Simulation summary

With rev-vdW-DF2, we obtain for Al substituting for one Sc atom in the outermost atomic layer of Sc-terminated ScSi(010) (axes c < a < b) an Al z-coordinate relative to the top atoms of the clean slab (positive towards vacuum) of -0.22 Å, a distance of Al from the ideal lattice position of 0.22 Å, a d_min(Al–Si) of 2.71 Å, a d_min(Al–Sc) of 3.01 Å, a partial charge on Al from Bader analysis of 1.00 e and a largest atomic displacement in the host lattice of 0.05 Å.
With rev-vdW-DF2, we obtain for Al-substituted Ir(100) (one host atom replaced in the top layer) (remark: the real surface reconstructs, unlike this one) an Al z-coordinate relative to the top atoms of the clean slab (positive towards vacuum) of 0.11 Å, a distance of Al from the ideal lattice position of 0.11 Å, a d_min(Al–Ir) of 2.72 Å, a partial charge on Al from Bader analysis of 1.61 e and a largest atomic displacement in the host lattice of 0.03 Å.
With rev-vdW-DF2, we obtain for Al in place of one Si atom in the top plane of the Mo/Si-terminated tetragonal MoSi2(110) surface an Al z-coordinate relative to the top atoms of the clean slab (positive towards vacuum) of 0.13 Å, a distance of Al from the ideal lattice position of 0.13 Å, a d_min(Al–Si) of 2.54 Å, a d_min(Al–Mo) of 2.71 Å, a partial charge on Al from Bader analysis of 1.49 e and a largest atomic displacement in the host lattice of 0.08 Å.
With rev-vdW-DF2, we obtain for Al substituting for one Mo atom at a depth of 2.4 Å in Si-terminated Mo3Si(110) an Al z-coordinate relative to the top atoms of the clean slab (positive towards vacuum) of -2.42 Å, a distance of Al from the ideal lattice position of 0.06 Å, a d_min(Al–Mo) of 2.50 Å, a d_min(Al–Si) of 2.50 Å, a partial charge on Al from Bader analysis of 1.67 e and a largest atomic displacement in the host lattice of 0.10 Å.
With rev-vdW-DF2, we obtain for Al_Ti in Ti5Si3(0001) (Si/Ti-terminated, site depth 5.1 Å) (remark: run without spin, though it may be magnetic) an Al z-coordinate relative to the top atoms of the clean slab (positive towards vacuum) of -5.13 Å, a distance of Al from the ideal lattice position of 0.06 Å, a d_min(Al–Si) of 2.60 Å, a d_min(Al–Ti) of 3.11 Å, a partial charge on Al from Bader analysis of 0.92 e and a largest atomic displacement in the host lattice of 0.12 Å.
With rev-vdW-DF2, we obtain for Al-substituted Mo(110) (one host atom replaced in the top layer) an Al z-coordinate relative to the top atoms of the clean slab (positive towards vacuum) of 0.18 Å, a distance of Al from the ideal lattice position of 0.18 Å, a d_min(Al–Mo) of 2.80 Å, a partial charge on Al from Bader analysis of 0.51 e and a largest atomic displacement in the host lattice of 0.08 Å.
Calculations on Al substituting for one Nb atom at a depth of 1.2 Å in Si-terminated NbSi2(10-12) with rev-vdW-DF2 yield an Al z-coordinate relative to the top atoms of the clean slab (positive towards vacuum) of -1.06 Å, a distance of Al from the ideal lattice position of 0.14 Å, a d_min(Al–Si) of 2.65 Å, a d_min(Al–Nb) of 3.10 Å, a partial charge on Al from Bader analysis of 1.17 e and a largest atomic displacement in the host lattice of 0.62 Å.